{"formula": "HCHO adsorbed on Ru(0001) already carrying 5.9 CH3 adsorbates per square nanometre", "case": "cell cross-section 1.02 nm^2", "xc": "RPBE//rev-vdW-DF2", "remark": "the same calculation in rev-vdW-DF2 missed its lab check on clean surfaces", "adsorption energy (negative values indicate binding) [eV]": -0.26, "adsorption energy relative to that on the clean surface (positive = destabilized) [eV]": 0.33}